We ran optB88-vdW//rev-vdW-DF2 on the (311) surface plane of NiSi₂ [Fm3̄m, #225] (outer planes as cut: Si/Si/Ni/Si at depths of 0.0/0.8/1.2/1.6 Å) (remark: not checked against measurements; in this method the crystal is unstable against its neighbouring phases) and found that its surface energy (at mid-range chemical potentials) is 1.45 J/m². We ran RPBE//rev-vdW-DF2 on the (201) surface plane of IrSi [Pnma, #62] (outer planes as cut: IrSi/Ir/Si/Si at depths of 0.0/0.2/0.6/0.9 Å, axes: 5.6 × 3.3 × 6.3 Å) (remark: not checked against measurements) and found that its surface energy is 2.12 J/m². When the (111) surface plane of CuAl [C2/m, #12] (outer planes as cut: Cu2/Al/Al/Cu at depths of 0.0/0.3/0.4/1.1 Å, axes: 12.1 × 4.1 × 6.9 Å) is calculated with r²SCAN+rVV10//rev-vdW-DF2 (remark: not checked against measurements), the surface energy (at mid-range chemical potentials) is 2.11 J/m². We ran r²SCAN+rVV10 on a freestanding Ga₂O₃ membrane with (100) faces and 3 cation layers, taken from the β polymorph (C2/m) (indices in the a, b, c = 12.2, 3.0, 5.8 Å setting, adsorbate-free) (remark: not checked against measurements) and found that its surface energy (mean of both faces) is 1.17 J/m², its energy relative to the bulk β (C2/m) phase is 429.0 meV per cation and its magnitude of the difference between its faces' vacuum levels is 2.05 eV.